Computed values

According to r2SCAN meta-GGA, DyAl3C3 (space group P6_3/mmc, #194) has an electron effective mass m_n* (density of states) of 0.81 m_0, an effective density of states in the conduction band at 300 K of 1.8e+19 cm⁻³, an energy separation to the next conduction band of 0.17 eV, a hole effective mass m_h* of 0.35 m_0, a hole DOS effective mass of 0.51 m_0 and an effective density of states in the valence band at 300 K of 9.1e+18 cm⁻³.

According to r²SCAN+rVV10, LaMnInTe3 (space group Pnma) has an electron effective mass m_n* (density of states) of 3.4 m_0, an effective density of states in the conduction band at 300 K of 1.6e+20 cm⁻³, an energy offset of the next same-spin conduction band of 0.00 eV, a hole effective mass m_h* of 1.7 m_0, a hole DOS effective mass of 2.1 m_0 and an effective density of states in the valence band at 300 K of 7.6e+19 cm⁻³.

At the r²SCAN+rVV10 level, Cs2SiS3 (space group C2/m, #12) shows an electron effective mass m_n* (density of states) of 2.1 m_0, an effective density of states in the conduction band at 300 K of 7.4e+19 cm⁻³, an energy separation to the next conduction band of 0.28 eV, a hole effective mass m_h* of 6.4 m_0, a hole DOS effective mass of 7.9 m_0 and an effective density of states in the valence band at 300 K of 5.6e+20 cm⁻³.

According to r²SCAN+rVV10, Mg3Al2Se6 (space group R3) has an electron effective mass m_n* (density of states) of 0.26 m_0, an effective density of states in the conduction band at 300 K of 3.2e+18 cm⁻³, an energy separation to the next conduction band of 1.01 eV, a hole effective mass m_h* of 1.6 m_0, a hole DOS effective mass of 4.9 m_0 and an effective density of states in the valence band at 300 K of 2.7e+20 cm⁻³.

At the r²SCAN+U level, MnSO3 (space group P21/c) shows an electron effective mass m_n* (density of states) of 8.2 m_0, an effective density of states in the conduction band at 300 K of 5.9e+20 cm⁻³, an energy offset of the next same-spin conduction band of 0.00 eV, a hole effective mass m_h* of 21 m_0, a hole DOS effective mass of 9.1 m_0 and an effective density of states in the valence band at 300 K of 6.9e+20 cm⁻³.

At the r²SCAN+U level, MgCrP2O7 (space group P-1, #2) shows an electron effective mass m_n* (density of states) of 6.3 m_0, an effective density of states in the conduction band at 300 K of 4e+20 cm⁻³, an energy offset of the next same-spin conduction band of 0.42 eV, a hole effective mass m_h* of 33 m_0, a hole DOS effective mass of 18 m_0 and an effective density of states in the valence band at 300 K of 1.9e+21 cm⁻³.

According to r²SCAN+U, Co2P3O10 (space group P-1, #2) has an electron effective mass m_n* (density of states) of 22 m_0, an effective density of states in the conduction band at 300 K of 2.5e+21 cm⁻³, an energy offset of the next same-spin conduction band of 0.59 eV, a hole effective mass m_h* of 37 m_0, a hole DOS effective mass of 13 m_0 and an effective density of states in the valence band at 300 K of 1.1e+21 cm⁻³.

According to r²SCAN+U, Sr2Co(BO3)2 (space group C2/m, #12) has an electron effective mass m_n* (density of states) of 19 m_0, an effective density of states in the conduction band at 300 K of 2e+21 cm⁻³, an energy offset of the next same-spin conduction band of 0.88 eV, a hole effective mass m_h* of 6.9 m_0, a hole DOS effective mass of 8.2 m_0 and an effective density of states in the valence band at 300 K of 5.9e+20 cm⁻³.

At the r2SCAN meta-GGA level, YSc3(BO3)4 (space group P-1, #2) shows an electron effective mass m_n* (density of states) of 1.9 m_0, an effective density of states in the conduction band at 300 K of 6.7e+19 cm⁻³, an energy separation to the next conduction band of 0.08 eV, a hole effective mass m_h* of 2.9 m_0, a hole DOS effective mass of 4.0 m_0 and an effective density of states in the valence band at 300 K of 2e+20 cm⁻³.

At the r²SCAN+rVV10 level, K3PaU2As6 (space group C2/m, #12) shows an electron effective mass m_n* (density of states) of 17 m_0, an effective density of states in the conduction band at 300 K of 1.8e+21 cm⁻³, an energy offset of the next same-spin conduction band of 0.00 eV, a hole effective mass m_h* of 2.3 m_0, a hole DOS effective mass of 6.3 m_0 and an effective density of states in the valence band at 300 K of 4e+20 cm⁻³.

At the r²SCAN+rVV10 level, C14H18F4I2N2S2 (space group P-1, #2) shows an electron effective mass m_n* (density of states) of 3.1 m_0, an effective density of states in the conduction band at 300 K of 1.4e+20 cm⁻³, an energy separation to the next conduction band of 0.11 eV, a hole effective mass m_h* of 14 m_0, a hole DOS effective mass of 11 m_0 and an effective density of states in the valence band at 300 K of 9.7e+20 cm⁻³.

According to r²SCAN+U, YCrF5 (space group P2_1/c, #14) has an electron effective mass m_n* (density of states) of 5.0 m_0, an effective density of states in the conduction band at 300 K of 2.8e+20 cm⁻³, an energy offset of the next same-spin conduction band of 0.00 eV, a ΔE from CBM to opposite-spin CBM of 0.18 eV, a hole DOS effective mass of 15 m_0 and an effective density of states in the valence band at 300 K of 1.5e+21 cm⁻³.

At the r2SCAN meta-GGA level, gallosilicate sodalite Na4Ga3Si3O12Cl shows an electron effective mass m_n* (density of states) of 0.49 m_0, an effective density of states in the conduction band at 300 K of 8.5e+18 cm⁻³, an energy separation to the next conduction band of 1.78 eV, a hole effective mass m_h* of 18 m_0, a hole DOS effective mass of 23 m_0 and an effective density of states in the valence band at 300 K of 2.8e+21 cm⁻³.

According to r²SCAN+rVV10, C12H28Br12Cu6N4Pb (space group R-3, #148) has an electron effective mass m_n* (density of states) of 1.1 m_0, an effective density of states in the conduction band at 300 K of 3e+19 cm⁻³, an energy separation to the next conduction band of 0.48 eV, a hole DOS effective mass of 19 m_0, an effective density of states in the valence band at 300 K of 2.1e+21 cm⁻³ and a splitting of the top two valence bands of 0.08 eV.

According to r2SCAN meta-GGA, KGeH2 (space group P1, #1) has an electron effective mass m_n* (density of states) of 0.97 m_0, an effective density of states in the conduction band at 300 K of 2.4e+19 cm⁻³, an energy separation to the next conduction band of 0.53 eV, a hole effective mass m_h* of 1.4 m_0, a hole DOS effective mass of 2.6 m_0 and an effective density of states in the valence band at 300 K of 1e+20 cm⁻³.

According to r2SCAN meta-GGA, BaMnPF (space group P4/nmm) has an electron effective mass m_n* (density of states) of 7.5 m_0, an effective density of states in the conduction band at 300 K of 5.2e+20 cm⁻³, an energy offset of the next same-spin conduction band of 0.00 eV, a hole effective mass m_h* of 0.81 m_0, a hole DOS effective mass of 3.3 m_0 and an effective density of states in the valence band at 300 K of 1.5e+20 cm⁻³.

At the r2SCAN meta-GGA level, CaB2TeO6 (space group R-3, #148) shows an electron effective mass m_n* (density of states) of 2.5 m_0, an effective density of states in the conduction band at 300 K of 1e+20 cm⁻³, an energy separation to the next conduction band of 0.72 eV, a hole effective mass m_h* of 3.9 m_0, a hole DOS effective mass of 13 m_0 and an effective density of states in the valence band at 300 K of 1.2e+21 cm⁻³.

At the r²SCAN+rVV10 level, CsMgInAs2 (space group C2/m) shows an electron effective mass m_n* (density of states) of 0.20 m_0, an effective density of states in the conduction band at 300 K of 2.3e+18 cm⁻³, an energy separation to the next conduction band of 0.93 eV, a hole effective mass m_h* of 1.0 m_0, a hole DOS effective mass of 3.1 m_0 and an effective density of states in the valence band at 300 K of 1.4e+20 cm⁻³.

At the r²SCAN+rVV10 level, C10H8F5O4Re (space group P-1, #2) shows an electron effective mass m_n* (density of states) of 14 m_0, an effective density of states in the conduction band at 300 K of 1.2e+21 cm⁻³, an energy separation to the next conduction band of 0.08 eV, a hole DOS effective mass of 20 m_0, an effective density of states in the valence band at 300 K of 2.2e+21 cm⁻³ and a splitting of the top two valence bands of 0.00 eV.

According to r²SCAN+rVV10, KSrHgBi (space group F-43m, #216) has an electron effective mass m_n* (density of states) of 1.4 m_0, an effective density of states in the conduction band at 300 K of 4.2e+19 cm⁻³, an energy separation to the next conduction band of 0.26 eV, a hole effective mass m_h* of 0.35 m_0, a hole DOS effective mass of 2.0 m_0 and an effective density of states in the valence band at 300 K of 7.3e+19 cm⁻³.

According to r2SCAN meta-GGA, TiRhSn (space group Cm, #8) has an electron effective mass m_n* (density of states) of 7.2 m_0, an effective density of states in the conduction band at 300 K of 4.9e+20 cm⁻³, an energy separation to the next conduction band of 0.17 eV, a hole effective mass m_h* of 1.5 m_0, a hole DOS effective mass of 1.4 m_0 and an effective density of states in the valence band at 300 K of 4.2e+19 cm⁻³.

At the r2SCAN meta-GGA level, Na6WP4 (space group P6_3mc, #186) shows an electron effective mass m_n* (density of states) of 6.4 m_0, an effective density of states in the conduction band at 300 K of 4.1e+20 cm⁻³, an energy separation to the next conduction band of 0.00 eV, a hole effective mass m_h* of 2.4 m_0, a hole DOS effective mass of 6.8 m_0 and an effective density of states in the valence band at 300 K of 4.5e+20 cm⁻³.

At the r²SCAN+U+rVV10 level, Cs3VCl6 (space group P21/c) shows an electron effective mass m_n* (density of states) of 11 m_0, an effective density of states in the conduction band at 300 K of 8.9e+20 cm⁻³, an energy offset of the next same-spin conduction band of 0.00 eV, a ΔE from CBM to opposite-spin CBM of 1.18 eV, a hole effective mass m_h* of 28 m_0 and a hole DOS effective mass of 12 m_0.

According to r²SCAN+U, NaBaFeAmO6 (space group F-43m, #216) has an electron effective mass m_n* (density of states) of 6.3 m_0, an effective density of states in the conduction band at 300 K of 4e+20 cm⁻³, an energy offset of the next same-spin conduction band of 0.55 eV, a ΔE from CBM to opposite-spin CBM of 1.56 eV, a hole effective mass m_h* of 5.9 m_0 and a hole DOS effective mass of 10 m_0.